Computed values

Calculations on an O atom (bonded to 3 In; 3.03 Å from the defect) at an O vacancy holding one H (charge +1; as H on metal; the missing O was bonded to 2 Ga and 1 Zn; nearest metals Ga at 1.8 Å, Zn at 2.0 Å, Ga at 2.8 Å, In at 2.9 Å and In at 3.4 Å) in InGaZnO₄ (amorphous) with r²SCAN (remark: such values missed their lab check; a learned potential made the glass; includes a lasting rearrangement of the glass) yield a ¹⁷O C_Q of 6.01 MHz and an asymmetry parameter of the nuclear quadrupole interaction of 0.20. With LAK + Landauer transport, we obtain for the Σ11 (441)/(-2-25)[1-10] asymmetric tilt grain boundary in CsCl-type RuAl (remark: the same calculation in r2SCAN missed its lab check on pure metals' clean boundaries) a resistance–area product (RA) of 1.40 fΩ m², a mean electron reflection probability for incidence from the (441) grain of 65.7 %, a mean electron reflection probability for incidence from the (-2-25) grain of 65.3 % and a ballistic Landauer conductance per unit area of 0.4668 ×10¹⁵ S/m². Calculations on the aqueous cleavage of the Si-N bond of Si(CH2SiH3)(OH)2-NHSiH3 (a cluster model of SiCN) by HF (3 further explicit waters, etchant at 1 mol/L, associative path) with ωB97M-V/SMD//B3LYP-D4 (remark: this method missed its lab check) yield an electronic energy change on forming the reactant complex from the isolated reactants of -32.7 kJ mol⁻¹, a ΔE_elec of TS1 (Si-F formation) vs. separated reactants of -15.9 kJ mol⁻¹, a ΔE_el(separated reactants → intermediate adduct) of -76.9 kJ mol⁻¹, a ΔE_elec of the Si–N bond-breaking transition state TS2 vs. separated reactants of -72.8 kJ mol⁻¹ and an electronic energy of the post-reaction complex with respect to the separated reactants of -90.5 kJ mol⁻¹. With one-shot HSE06 on r2SCAN+rVV10 orbitals and geometries, we obtain for an unsupported (011) nanosheet comprising 8 cationic layers of orthorhombic Pca21-Hf₀.₅Zr₀.₅O₂ (polarization along the c axis, alternating Hf/Zr layers, coverage of 3 HCl per 37 Å² on each surface) (remark: this method missed its lab check; it may have no barrier to the lower form; some molecules are loosely bound and turn easily; sensitive to the arrangement of H; only metastable; the k-mesh can miss a band edge) an ionisation energy from the bulk band edge (polarisation's positive face) of 8.52 eV and an ionisation energy I from bulk E_v at the surface with negative bound charge of 10.72 eV. Calculations on substitutional N at the O site in a-InGaZnO with In:Ga:Zn = 1:1:2 (O site, d(O–Ga) = 1.79, 1.85 Å and d(O–Zn) = 1.94 Å in the pristine structure, E_F = E_CBM, chemical potentials from ½N₂ and ½O₂) with HSE (remark: a learned potential made the glass; not checked against measurements, and a related check on crystals missed; one site in one model) yield a formation energy in charge state +1 of 5.30 eV and a formation energy in charge state -1 of 3.52 eV. With HSE, we obtain for substitutional fluorine in C (space group Fd-3m) (net charge: -1, number of unpaired electrons: 2) (remark: from a small supercell, whose images affect the defect strongly) a d_NN(F–C) of 1.33 angstrom, a F–C stretching force constant for the nearest C atom of 31.7 eV/Å², a distance from F to each of its 2nd to 4th closest C neighbours of 2.00 angstrom and a F–C stretching force constant for the 2nd to 4th nearest C atoms of 9.0 eV/Å². With HSE06 on r2SCAN+rVV10 geometries, we obtain for o-Hf₀.₅Zr₀.₅O₂ (Pca2₁, polar) (ε_xx = ε_yy = 0% referred to the polar phase's (111) plane, this phase's own lowest-energy orientation, one SQS realization, Hf₁₆Zr₁₆O₆₄) (remark: not checked against measurements) a calculated band gap E_g of 5.7 eV. Calculations on the appearance of Br⁺ from gaseous RhCl₂Br under electron impact (co-products: RhCl₂ + 2 e⁻) with CCSD(T)//ωB97X-D3(BJ) (remark: not checked against measurements; a ground state's spin is unsure) yield a 0 K thermochemical threshold energy of 13.32 eV.